We ran LDA on Ba5Ga (P4/mmm) (remark: doubtful: it includes the strain energy of another functional's geometry) and found that its formation energy is 0.04 eV per atom. When the (100) face of LaPd2SbP (P4/nmm, #129) (film thickness 4.5 Å) is calculated with MS-B86bl, the workfunction is 4.17 eV. We ran PBEsol on a neutral Li vacancy in Li2VF6 (P42/mnm, #136) (36-atom supercell) and found that its net μ_spin per cell is 3 μ_B and its largest atomic spin magnetic moment is 0.746 μ_B. We ran HSE06 on Se-site Br in NaCl-type SnSe (1 out of 16) (remark: doubtful: it includes the strain energy of another functional's geometry) and found that its energy of substitution is 0.28 eV. When a neutral Ge vacancy (10-fold site) in LaNi6Ge4 (P-6m2, #187) (33-atom supercell, referenced to the pure elements) is calculated with r2SCAN+SOC (remark: doubtful: it includes the strain energy of another functional's geometry), the ΔEf is 2.04 eV. When CoPdNi4B2 (Pm, #6) is calculated with HSE03, the theoretical electronic band gap is 0.00 eV. When vanadium-site Sn in Cs2AgVS4 (Fddd, #70) (dopant: Sn, 16.7%) is calculated with r2SCAN, the net μ_spin per cell is 0.991 μ_B and the largest atomic spin magnetic moment is 0.080 μ_B. When Ca-site Na (6-fold site) in Ca2LaRuO6 (Pc, #7) (1 out of 8) is calculated with r2SCAN+D3(BJ) (remark: not the ground state), the net μ_spin per cell is 11 μ_B and the largest atomic spin magnetic moment is 1.690 μ_B. We ran HSE06 on Mg-site In in MgAg4Al2 (R-3m, #166) (1 out of 4) and found that its energy of substitution is 0.81 eV. We ran optB88-vdW on Sr6GeN2 (C2/m, #12) (remark: doubtful: it includes the strain energy of another functional's geometry) and found that its formation energy is -0.61 eV per atom. We ran HSE12s on SrSiO3 (Pm-3m) and found that its theoretical widest gap in the density of states around EF is 5.141 eV and its theoretical electronic gap between occupied and empty levels is 5.141 eV. We ran PET-OMAD-S (machine-learned potential) on a neutral Mg-on-Se antisite (6-fold site) in Ba3MgY3Se8 (R-3m) (30-atom cell, from the pure elements) and found that its ΔEf is 6.34 eV. We ran SCAN+rVV10 on N substituting for O (next to 2 Ca and 2 Sn) in Ca3Sn2O7 (Cmc21) (1 in 14) (remark: doubtful: it includes the strain energy of another functional's geometry) and found that its energy of substitution is 5.10 eV. We ran PBEsol on the (100) surface of Ti5Sn (Cmmm) (4.0 Å film) and found that its workfunction is 3.87 eV. When CdSn5S6 (C2/m, #12) is calculated with BEEF-vdW (remark: doubtful: it includes the strain energy of another functional's geometry), the formation energy is -0.49 eV per atom. When the (010) face of Cu2CdSiS3Se (Cm, #8) (film thickness 7.7 Å) is calculated with r2SCAN, the IP is 5.84 eV. When Te-site Bi in NaInSeTe (Cc, #9) (1 out of 8) is calculated with HSE06, the theoretical electronic gap between occupied and empty levels is 1.096 eV, the net μ_spin per cell is 1 μ_B and the largest atomic spin magnetic moment is 0.355 μ_B. We ran HSE06 on O-site S (next to 1 Cr, 2 Ni and 1 Zn) in ZnCrNiO4 (Imma, #74) (1 out of 16) and found that its energy of substitution is 2.31 eV. We ran PET-OMAD-S (machine-learned potential) on a neutral Ta vacancy (next to 2 Al and 12 Ta) in Ta8Al (I4/mmm) (27-atom cell, Al-rich) and found that its ΔEf is 2.58 eV. We ran PBEsol on Co-site Mg (12-fold site) in γ′-Co4N (dopant: Mg, 6.25%) and found that its cell parameter a is 3.691 angstrom, its mean distance between the dopant and its 12 nearest neighbours is 2.708 angstrom and its ΔV_atom/V_atom is 1.752 %. When a neutral W vacancy in V3WMo4 (P4/mmm, #123) (32-atom supercell, referenced to the pure elements) is calculated with r2SCAN, the ΔEf is 3.93 eV. We ran r2SCAN on N-site P (site 2 of 5) in Hf4Ti3C2N5 (R3m, #160) (dopant: P, 6.67%) and found that its cell parameter a is 3.180 angstrom, its c lattice constant is 54.03 angstrom, its mean distance between the dopant and its 6 nearest neighbours is 2.439 angstrom and its ΔV_atom/V_atom is 2.582 %. When Si-site Bi (next to 1 Rh, 1 Si and 7 Y) in Y3RhSi3 (P-1, #2) (1 out of 12) is calculated with HISS, the density of states within about 0.4 eV of the Fermi energy is 0.382 states/eV per atom. When the (010) face of AuAsTe (Cm, #8) (film thickness 8.0 Å) is calculated with HSE03+SOC (remark: doubtful: it includes the strain energy of another functional's geometry), the surface energy σ is 0.65 J m⁻². When LuScTa2O8 (P2, #3) is calculated with HSE06, the theoretical electronic band gap is 5.79 eV. We ran r2SCAN+D3(BJ)-ATM on a neutral Sb vacancy (site 3 of 3) in ordered GaP0.125As0.5Sb0.375 (Cm, #8) (32-atom supercell, referenced to the pure elements) and found that its ΔEf is 2.88 eV. We ran PBEsol on a (010)-cut slab of CN (roughly 11 Å in thickness, outermost C sites occupied by Ge) and found that its density of states within about 0.2 eV of the Fermi energy is 0.186 states/eV per atom. When Rh-site Pd in RhTeBr (P3m1, #156) (1 out of 9) is calculated with HSE06 (remark: doubtful), the net μ_spin per cell is 0.250 μ_B and the largest atomic spin magnetic moment is 0.095 μ_B. When the (101) surface of FeAu4 (I4/mmm) (8.4 Å film) is calculated with PBEsol, the surface energy σ is 1.38 J m⁻². We ran PBEsol on CaSn2Te3 (Immm) and found that its formation energy is -0.72 eV per atom. We ran PBEsol on MgYAg6 (C2/m, #12) and found that its density of states within about 0.4 eV of the Fermi energy is 0.383 states/eV per atom. We ran PBEsol on a neutral Al vacancy in NbCo9Al2 (P4/mmm, #123) (48-atom supercell) and found that its average displacement of first-nearest-neighbor atoms away from the defect site is -0.086 angstrom and its maximum atomic displacement in the host lattice is 0.117 angstrom.